First-principles data

Formula & Space group & Case & Method & Remark & Result \\
\hline
Zr$_2$WAg & P4/mmm, #123 & - & LAK & doubtful: it includes the strain energy of another functional's geometry & heat of formation 0.13 eV/atom \\
Ru$_5$Au & P4/mmm, #123 & lattice fixed to that of Pt$_5$Au & PET-OMat-S (machine-learned potential) & - & incompressibility 152 GPa \\
Ti5Rh4Co & P4/mmm & - & WC & - & calculated E$_g$ 0.00 eV \\
BaInSiF & P4/nmm & - & DFT-PBEsol & - & DOS within ~0.2 eV of E$_F$ 0.110 states/eV per atom \\
In$_3$Ga$_2$NSb$_4$ & Imm2, #44 & - & DFT-PBEsol & - & V/N 27.5 A^3/atom \\
Lu$_2$TaNbO$_8$ & P2, #3 & - & HSE06@PBE & - & calculated smallest valence-to-conduction band gap at the same k-point 5.782 eV \\
Zr$_2$Ta$_5$ & I4/mmm, #139 & - & EAM (force field) & - & V/N 19.2 A^3/atom \\
AlBNSb & P3m1 & at 6 GPa & r2SCAN+rVV10 & - & a-axis lattice constant 3.184 Å; c 19.00 Å; calculated density 5.183 g/cm³; mean nearest-neighbour (NN) spacing 1.966 Å; shortest B–neighbor distance in the first coordination shell 1.463 Å; first-shell B bond distance (max.) 2.152 Å \\
NpCo$_2$Si$_2$ & I4/mmm, #139 & - & MACE-MPA-0 (machine-learned potential) & not the ground state & single-crystal elastic constant C44 67.35 GPa; Poisson's ratio from the Hill-averaged bulk and shear moduli 0.281; longitudinal wave velocity of the polycrystalline aggregate 4.555 km/s; transverse sound velocity v$_t$ of the polycrystalline aggregate 2.515 km/s; Debye temperature from elastic wave velocities 338.6 K \\
NiTa$_2$Cl$_{12}$ & P-1, #2 & - & r2SCAN+rVV10 & doubtful & hole eff. mass (directional harmonic avg.) 3.672 mₑ \\
Ca$_2$AsI & P3m1, #156 & shear strain of +3.38% between the [0001] and [1-100] directions & PBEsol+D3(BJ)+SOC & doubtful & CBM effective mass 0.76 mₑ \\
CdZn$_5$S$_5$Se & P3m1, #156 & - & DFT (r2SCAN) & - & calculated E$_g$ 1.94 eV \\
TiRuAl5 & P4/mmm & -3% biaxial strain in the (001) plane & hybrid DFT (HSE06) & - & DOS within ~0.2 eV of E$_F$ 0.247 states/eV per atom \\
Ca$_4$Zn$_2$As$_2$BiSb & Cm, #8 & - & PBEsol+D3 & doubtful: it includes the strain energy of another functional's geometry & heat of formation -0.88 eV/atom \\
Ag2TeBr6 & R-3 & R-3 order with 67% unlike pairs & r2SCAN+D3(BJ) & - & a-axis lattice constant 7.019 Å; c 18.46 Å; calculated density 5.205 g/cm³; mean nearest-neighbour (NN) spacing 2.750 Å \\
HfTiAsB & P6$_3$mc, #186 & - & DFT-PBEsol & - & heat of formation -0.80 eV/atom \\
RuN3O3Cl & P63mc & - & LAK & - & hole eff. mass (directional harmonic avg.) 2.166 mₑ \\
SiCl$_2$F$_3$I & Cmce, #64 & pressure: 2 GPa & r2SCAN+D3(BJ) & - & V/N 20.0 A^3/atom \\
Sc$_2$Si$_4$O$_{11}$ & P-1, #2 & pressure: 1.5 GPa & DD-RSH-CAM & - & calculated smallest valence-to-conduction band gap at the same k-point 8.587 eV \\
Ga3AlAs4 & Cm & - & DFT (LDA) & - & V/N 22.2 A^3/atom \\
InNi4Ga3 & R-3m & +4.5% uniaxial strain along [11-20] & DFT-PBEsol & - & V/N 12.9 A^3/atom \\
V4WIr5 & P4/mmm & - & DFT (r2SCAN) & - & V/N 14.0 A^3/atom \\
MgCd$_3$Se$_4$ & P2$_1$/m, #11 & lattice fixed to that of MgCd$_3$S$_4$ & DFT (r2SCAN) & - & calculated E$_g$ 0.34 eV \\
RuCo$_4$NiPt$_2$ & R-3m, #166 & - & DFT (r2SCAN) & - & net magnetic moment μ 1.44 μB per atom \\